Calculations on an O atom (bonded to 2 Ga and 1 Zn; 3.79 Å from the defect) at an O vacancy holding two H (charge 0; as two H on metals; the missing O was bonded to 2 Ga and 1 Zn; nearest metals Ga at 1.7 Å, Ga at 1.9 Å, Zn at 3.4 Å, In at 3.9 Å and Ga at 4.1 Å) in InGaZnO4 (amorphous, low density, 5.24 g/cm³) with LAK on r²SCAN geometries (remark: such values missed their lab check; a learned potential made the glass) yield a NQCC C_Q for ¹⁷O of 4.87 MHz.